{"formula": "(201)-oriented tetragonal Fe5Ni3 surface", "sg": "P4/mmm", "xc": "r2SCAN", "work function φ [eV]": 4.87}
{"formula": "(111)-oriented cubic LiRh2As surface", "sg": "Fm-3m", "xc": "r2SCAN", "work function φ [eV]": 3.10}
{"formula": "Nb3C", "sg": "Pmmn", "case": "(021) surface", "xc": "r2SCAN", "work function φ [eV]": 3.95}
{"formula": "Be", "sg": "P63/mmc", "case": "(0001) surface", "xc": "r2SCAN", "work function φ [eV]": 5.39, "measured": "work function 5.1 eV (single crystal, (0001) face, photoelectric)"}
{"formula": "(10-10)-oriented hexagonal Sc5Pb3 surface", "sg": "P63/mcm", "xc": "r²SCAN+rVV10", "work function φ [eV]": 4.46}
{"formula": "ScHf3C3N", "sg": "I4mm", "case": "(100) surface", "xc": "r2SCAN", "work function φ [eV]": 3.87}
{"formula": "(001)-oriented monoclinic La3Pt4In7 surface", "sg": "C2/m", "xc": "r²SCAN+rVV10", "work function φ [eV]": 4.02}
{"formula": "(023)-oriented orthorhombic Mg3RhIn surface", "sg": "Cmcm", "xc": "r2SCAN", "work function φ [eV]": 3.51}
{"formula": "Ta4MoAs4", "sg": "I4/m", "case": "(110) surface", "xc": "r2SCAN", "work function φ [eV]": 3.81}
{"formula": "CeIr2", "sg": "Fd-3m", "case": "(311) surface", "xc": "PBEsol", "work function φ [eV]": 3.76}
{"formula": "IrVO5", "sg": "C2/c", "case": "(110) surface", "xc": "r2SCAN", "work function φ [eV]": 7.89}
{"formula": "HfMoSb4", "sg": "Cm", "case": "(010) surface", "xc": "r²SCAN+rVV10", "work function φ [eV]": 4.52}